Computed values

r²SCAN+rVV10 predicts that the band of the bend of OH bonded to In and Si (one mode per cell) at the reacting site after the step O-H* + InMe3 → O-InMe2* + CH4 on α-cristobalite SiO2(101) with 4.9 single silanols per nm² (1.6 nm² cell) (remark: such values missed their lab check in r2SCAN+rVV10; the product may have lower forms) has a harmonic wavenumber of 1083 cm-1 and a harmonic wavenumber with D in place of H of 815 cm-1.